First-principles data

| Crystal | Case | Theory | Remark | Solute binding energy relative to a substitutional site in bulk WSi$_2$, negative if bound [eV] |
|---|---|---|---|---|
| W substituting for Si at the (211) twin boundary in C11b WSi2 | substituting for Si 2.0 Å from the boundary plane, one antisite atom per 0.85 nm² | r2SCAN | not checked against measurements | -1.44 |